{"formula": "Ge2 Pt3 Si2 (001)", "sg": "C2/m, monoclinic", "case": "5.0 Å slab", "xc": "PBEsol", "calculated band gap Eg [eV]": 0.00}
{"formula": "Zr-Co-Pb compound Zr5CoPb3", "sg": "P63/mcm, hexagonal", "xc": "PBEsol", "electronic DOS in a window of about ±0.4 eV centered on the Fermi energy [states/eV per atom]": 0.882}